Crystal & System & Method & Wiberg bond order from In to the ligand's phosphoryl O & Lowest In–H2O bond order (Wiberg) & max. WBI(In–OH2) \\
\hline
[In(HPO4)(H2O)5]⁺(aq) & octahedral, singlet, ligand bound by 1 phosphoryl O, protonated at phosphoryl O; ligand, in any protonation state: phosphate & ωB97M-V/SMD//B3LYP-D4 with no outer waters & 0.47 & 0.31 & 0.32 \\